Calculated properties

Calculations on yttrium trifluoride (YF3) [#165] with r²SCAN yield a bulk modulus B of 137 GPa.
With r²SCAN, we obtain for TaVB3 [Cmcm] a bulk modulus B of 304 GPa.
Calculations on Hf4Co2In5 [Pbam] with r²SCAN yield a bulk modulus B of 107 GPa.
With r²SCAN, we obtain for Y3BiO6 [#148] a bulk modulus B of 141 GPa.
Calculations on ScFe2Si2 [#57] with r²SCAN yield a bulk modulus B of 147 GPa.
Calculations on Nb3SiN [Cmcm] with r²SCAN yield a bulk modulus B of 240 GPa.
Calculations on barium hafnium sulfide (BaHfS3) [#62] with r2SCAN+rVV10 yield a bulk modulus B of 82 GPa.
Calculations on TlTaSe3 [#62] with r2SCAN+rVV10 yield a bulk modulus B of 36 GPa.
With r²SCAN, we obtain for YHf3N [#221] a bulk modulus B of 123 GPa.
With r2SCAN+rVV10, we obtain for chalcopyrite copper indium sulfide [#122] a bulk modulus B of 77 GPa. As measured, it has a bulk modulus of 71.1 GPa (chalcopyrite).
With r²SCAN, we obtain for schafarzikite-type MnSb2O4 a bulk modulus B of 47 GPa.
With r²SCAN, we obtain for Y3Pt4Ge6 [#11] a bulk modulus B of 130 GPa.